Simulation summary

crystal, space group, system, method, remark, result
VWAsP, Pmn2₁, "(100) surface plane, film 9.8 angstroms in thickness", HSE06, -, mean density of states in a window of roughly ±0.2 eV centred on E_F 0.394 states/eV per atom
BeCd₂SeTe₂, I4̄m2, "(100) surface plane, film 6.4 angstroms in thickness", rev-vdW-DF2, -, CBM depth below vacuum 4.00 eV
LaFeAl11, P-1, -, r²SCAN, -, a-axis lattice constant 5.157 Å; unit-cell edge length b 6.796 Å; lattice parameter c 7.162 Å
WCo₃, I4/mmm, "Cu dopant on a Co site (CuCo) (site 3 of 3), 1 out of 24", PBEsol, -, mean density of states in a window of roughly ±0.4 eV centred on E_F 0.957 states/eV per atom; spin polarization P close to the Fermi level -4.81 %; total spin moment m_s of the cell 2.949 Bohr magnetons; maximum spin magnetic moment on a single atom 0.292 Bohr magnetons
monoclinic Ba₂BiTaO₆, -, "Lu dopant on a Ba site (LuBa), 1 out of 6", HSE06, -, substitution energy E_sub 0.29 eV
Ni₂InTe, Pbcm, "(010) surface plane, film 10.2 angstroms in thickness", HSE06, doubtful: it includes the strain energy of another functional's geometry, surface energy per unit area 0.84 J m⁻²
W2Fe3Si, P63/mmc, "(10-10) surface, 4.1 Å film", PBEsol, -, vacuum work function 4.69 eV
CaLa₂HfO₆, P2₁/c, "(010) surface plane, film 11.9 angstroms in thickness", HSE06, -, CBM depth below vacuum 1.68 eV
ordered Cs₁.₅Na₁.₅As, R3̄m, "Cd dopant on a Na site (CdNa), 1 out of 12", HSE06, -, computed max. energy gap near E_F 0.471 eV; maximum spin magnetic moment on a single atom 0.013 Bohr magnetons
TiWP2, P-3m1, "(10-10) surface, 11.0 Å film", PBEsol, -, mean density of states in a window of roughly ±0.2 eV centred on E_F 0.734 states/eV per atom
KCdCl₃, Imma, "Zn dopant on a Cd site (ZnCd), 1 out of 6", HISS+SOC, -, computed max. energy gap near E_F 4.726 eV; computed energy of the lowest unoccupied state relative to the highest occupied state 4.726 eV
Ta2SnO6, C2/m, "(010) surface, 3.8 Å film", r²SCAN, -, CBM depth below vacuum 3.68 eV
In₇P₃As₄, Imm2, "neutral As antisite on the In site (AsIn) (site 2 of 4), 28-atom supercell, referenced to the pure elements", optPBE-vdW, doubtful: it includes the strain energy of another functional's geometry, E_form 1.55 eV
Ru₂Nb₂C₃, P1̄, -, HSEsol, -, computed E_gap 0.00 eV
ordered Mg₀.₂Cd₀.₈Te, R3m, "(112̄0) surface plane, film 4.6 angstroms in thickness", SG4, -, E_vac − E_VBM 5.40 eV
CaCu₉Cd₂, -, "(100) surface slab, approximately 8 Å thick, with Hg on the outermost Cd sites", N12-SX, -, vacuum work function 4.23 eV